Calculated properties

Q: What does r2SCAN+rVV10 give for triclinic C16H11NO2 (P-1, No. 2)?
A: The shear modulus of elasticity is 7.7 GPa, the Young's modulus of elasticity is 20.3 GPa, the Poisson's coefficient ν is 0.32, the volumetric mass density is 1.48 g/cm³, the bulk modulus −V(∂P/∂V) is 12.5 GPa and the universal elastic anisotropy index is 19.

Q: What does DFT (r2SCAN) give for La3RhGa3Ge2 (P-62m)?
A: The shear modulus of elasticity is 39.2 GPa, the Young's modulus of elasticity is 99.6 GPa, the Poisson's coefficient ν is 0.27, the volumetric mass density is 7.17 g/cm³, the bulk modulus −V(∂P/∂V) is 71.4 GPa and the universal elastic anisotropy index is 1.1.

Task: estimate the DFT (r2SCAN) result for tetragonal LaPtGaAl2 (I4mm, No. 107).
Answer: shear modulus of elasticity 50.5 GPa, Young's modulus of elasticity 130 GPa, Poisson's coefficient ν 0.28, volumetric mass density 7.57 g/cm³, bulk modulus −V(∂P/∂V) 99.2 GPa and universal elastic anisotropy index 0.10

Task: estimate the DFT (r2SCAN) result for triclinic Gd2SiO4(CO3) (P-1, No. 2).
Answer: shear modulus of elasticity 57.3 GPa, Young's modulus of elasticity 149 GPa, Poisson's coefficient ν 0.30, volumetric mass density 5.98 g/cm³, bulk modulus −V(∂P/∂V) 119 GPa and universal elastic anisotropy index 1.0